product complex of the gas-phase ligand exchange Ta(N(CH3)2)5 + Al(CH3)3 → Ta(N(CH3)2)4(CH3) + Al(N(CH3)2)(CH3)2, singlet
functional: ωB97X-D3(BJ)
r_Ta–N (bond cleaved in the reaction): 2.35 Å
Mayer bond order (MBO) of the Ta–N bond cleaved during the reaction: 0.42
r_Al–C (bond cleaved in the reaction): 3.26 Å
Mayer bond order (MBO) of the Al–C bond cleaved during the reaction: 0.04
r_Ta–C (bond formed during the reaction): 2.26 Å
Mayer bond order of the new Ta–C bond made by the reaction: 1.09